1. a rearranged form of amorphous SiO2 with F, after adsorbing 2.8 HF per nm², 1.45 nm² cell: r²SCAN+rVV10 (remark: a rebuilt layer, which a real surface needn't reach; one patch of a glass that a learned potential made) ΔV_vac relative to the unmodified surface, referenced to the bulk-like potential in the slab interior -0.50 eV
2. a rearranged form of fluorinated monoclinic HfO2(-111), with F, after replacing 2.3 O per nm² by 2 F each, 1.31 nm² cell: r²SCAN+rVV10 (remark: a rebuilt layer, which a real surface needn't reach) ΔV_vac relative to the unmodified surface, referenced to the bulk-like potential in the slab interior -0.87 eV
3. chlorine-exchanged hydroxylated α-Al2O3(0001) (15.3 bridging OH nm⁻², 0.7 nm⁻² of them replaced by Cl), 1.37 nm² supercell: r²SCAN+rVV10 ΔV_vac relative to the unmodified surface, referenced to the bulk-like potential in the slab interior 0.57 eV
4. HBr/Si(100) at a coverage of 1.7 HBr per nm², starting from the clean p(2×2) buckled-dimer surface, 1.18 nm² supercell: HSE06//r²SCAN+rVV10 (remark: r2SCAN+rVV10 missed its lab check on level shifts) ΔV_vac relative to the unmodified surface, referenced to the bulk-like potential in the slab interior 0.15 eV
5. AlN(10-10), with one F on each top Al and one H on each top N, after replacing 3.2 N per nm² by 3 F each, 0.93 nm² supercell: r²SCAN+rVV10 (remark: a rebuilt layer, which a real surface needn't reach) ΔV_vac relative to the unmodified surface, referenced to the bulk-like potential in the slab interior 1.12 eV